gaseous GaH3 (name: gallium trihydride) was studied in binary-encounter-Bethe (BEB) theory on G0W0 levels//ωB97X-D3(BJ) (remark: not checked against measurements), where its total electron ionization cross section at 12 eV equals 0.135 Å², its total electron ionization cross section at 15 eV equals 0.829 Å², its total electron ionization cross section at 20 eV equals 1.97 Å², its total electron ionization cross section at 30 eV equals 3.38 Å², its total electron ionization cross section at 50 eV equals 4.41 Å² and its total electron ionization cross section at 70 eV equals 4.57 Å². Within binary-encounter-Bethe (BEB) theory on G0W0 levels//ωB97X-D3(BJ), gaseous BCl3(AsH3) (name: (arsine)trichloroboron) (remark: not checked against measurements) is found to have a total electron ionization cross section at 12 eV of 0.552 Å², a total electron ionization cross section at 15 eV of 2.81 Å², a total electron ionization cross section at 20 eV of 7.24 Å², a total electron ionization cross section at 30 eV of 13.0 Å², a total electron ionization cross section at 50 eV of 17.2 Å² and a total electron ionization cross section at 70 eV of 17.6 Å². gaseous MgHCl (name: chlorohydridomagnesium) was studied in binary-encounter-Bethe (BEB) theory on G0W0 levels//ωB97X-D3(BJ) (remark: not checked against measurements), where its total electron ionization cross section at 12 eV equals 0.279 Å², its total electron ionization cross section at 15 eV equals 1.67 Å², its total electron ionization cross section at 20 eV equals 3.60 Å², its total electron ionization cross section at 30 eV equals 5.73 Å², its total electron ionization cross section at 50 eV equals 6.96 Å² and its total electron ionization cross section at 70 eV equals 6.92 Å². gaseous Co(OAc)3 (name: tris(acetato)cobalt) was studied in binary-encounter-Bethe (BEB) theory on G0W0 levels//ωB97X-D3(BJ) (remark: not checked against measurements), where its total electron ionization cross section at 12 eV equals 0.392 Å², its total electron ionization cross section at 15 eV equals 2.17 Å², its total electron ionization cross section at 20 eV equals 7.09 Å², its total electron ionization cross section at 30 eV equals 15.3 Å², its total electron ionization cross section at 50 eV equals 23.4 Å² and its total electron ionization cross section at 70 eV equals 26.1 Å². Within binary-encounter-Bethe (BEB) theory on G0W0 levels//ωB97X-D3(BJ), gaseous AlH2(OtBu) (name: (tert-butoxo)dihydridoaluminium) (remark: not checked against measurements) is found to have a total electron ionization cross section at 12 eV of 0.335 Å², a total electron ionization cross section at 15 eV of 1.96 Å², a total electron ionization cross section at 20 eV of 5.93 Å², a total electron ionization cross section at 30 eV of 11.6 Å², a total electron ionization cross section at 50 eV of 16.0 Å² and a total electron ionization cross section at 70 eV of 16.9 Å². Within binary-encounter-Bethe (BEB) theory on G0W0 levels//ωB97X-D3(BJ), gaseous Sb(NCO)3 (name: tris(isocyanato)antimony) (remark: not checked against measurements) is found to have a total electron ionization cross section at 12 eV of 0.194 Å², a total electron ionization cross section at 15 eV of 1.54 Å², a total electron ionization cross section at 20 eV of 4.67 Å², a total electron ionization cross section at 30 eV of 10.1 Å², a total electron ionization cross section at 50 eV of 15.3 Å² and a total electron ionization cross section at 70 eV of 16.9 Å². gaseous GaCl3(CO) (name: carbonyltrichlorogallium) was studied in binary-encounter-Bethe (BEB) theory on G0W0 levels//ωB97X-D3(BJ) (remark: not checked against measurements), where its total electron ionization cross section at 12 eV equals 0.0295 Å², its total electron ionization cross section at 15 eV equals 1.88 Å², its total electron ionization cross section at 20 eV equals 5.32 Å², its total electron ionization cross section at 30 eV equals 10.2 Å², its total electron ionization cross section at 50 eV equals 14.1 Å² and its total electron ionization cross section at 70 eV equals 15.0 Å². gaseous NiO(OH) (name: hydroxooxonickel) was studied in binary-encounter-Bethe (BEB) theory on Hartree-Fock orbitals with an ωB97M-V threshold (remark: not checked against measurements; its ionization threshold is unsure), where its total electron ionization cross section at 12 eV equals 0.0398 Å², its total electron ionization cross section at 15 eV equals 0.379 Å² and its total electron ionization cross section at 20 eV equals 1.35 Å². gaseous Ti(CF3)(OMe)3 (name: trimethoxo(trifluoromethyl)titanium) was studied in binary-encounter-Bethe (BEB) theory on G0W0 levels//ωB97X-D3(BJ) (remark: not checked against measurements), where its total electron ionization cross section at 12 eV equals 0.372 Å², its total electron ionization cross section at 15 eV equals 1.89 Å², its total electron ionization cross section at 20 eV equals 6.13 Å², its total electron ionization cross section at 30 eV equals 13.3 Å², its total electron ionization cross section at 50 eV equals 20.2 Å² and its total electron ionization cross section at 70 eV equals 22.5 Å². Within binary-encounter-Bethe (BEB) theory on G0W0 levels//ωB97X-D3(BJ), gaseous ZnMe(OAc) (name: (acetato)(methyl)zinc) (remark: not checked against measurements) is found to have a total electron ionization cross section at 12 eV of 0.288 Å², a total electron ionization cross section at 15 eV of 1.32 Å², a total electron ionization cross section at 20 eV of 3.88 Å², a total electron ionization cross section at 30 eV of 7.97 Å², a total electron ionization cross section at 50 eV of 11.9 Å² and a total electron ionization cross section at 70 eV of 13.1 Å². gaseous ZnMe(OCH2CF3) (name: methyl(2,2,2-trifluoroethoxo)zinc) was studied in binary-encounter-Bethe (BEB) theory on G0W0 levels//ωB97X-D3(BJ) (remark: not checked against measurements), where its total electron ionization cross section at 12 eV equals 0.270 Å², its total electron ionization cross section at 15 eV equals 1.08 Å², its total electron ionization cross section at 20 eV equals 3.48 Å², its total electron ionization cross section at 30 eV equals 7.96 Å², its total electron ionization cross section at 50 eV equals 12.6 Å² and its total electron ionization cross section at 70 eV equals 14.3 Å². gaseous IrF3 (name: iridium trifluoride) was studied in binary-encounter-Bethe (BEB) theory on G0W0 levels//ωB97X-D3(BJ) (remark: not checked against measurements), where its total electron ionization cross section at 12 eV equals 0.115 Å², its total electron ionization cross section at 15 eV equals 0.666 Å², its total electron ionization cross section at 20 eV equals 2.23 Å², its total electron ionization cross section at 30 eV equals 5.00 Å², its total electron ionization cross section at 50 eV equals 7.69 Å² and its total electron ionization cross section at 70 eV equals 8.71 Å².